{"compound": "TiO2", "space_group": "Cmce", "method": "r2SCANh", "calculated Eg^dir [eV]": 4.37, "D_calc [g/cm^3]": 3.24, "energy relative to competing phases [meV/atom]": 45, "experiment": "TiO2 (anatase, I41/amd): smallest direct gap 3.5 eV; TiO2 (tetragonal): density 4.26 g/cm³ (colourless tetragonal form)"}
{"compound": "S2N2 (disulphur dinitride)", "space_group": "P2_1/c", "method": "rev-vdW-DF2", "atomic volume [Å^3/atom]": 16.2}